Computed values

[r2SCAN meta-GGA] W in Im-3m, ordered alloy formed by replacing 1 out of every 16 W atoms with Li, uncharged W15Li ordered cell, symmetry Pm-3m, pulled along [100] under uniaxial stress: [010] lateral strain at a longitudinal tensile strain of 1% = -0.3 %, [010] lateral strain at a longitudinal tensile strain of 2.5% = -0.7 %, [010] lateral strain at a longitudinal tensile strain of 5% = -1.4 %, [010] lateral strain at a longitudinal tensile strain of 7.5% = -2.1 %, [010] lateral strain at a longitudinal tensile strain of 10% = -2.8 %, [010] lateral strain at a longitudinal tensile strain of 12.5% = -3.7 %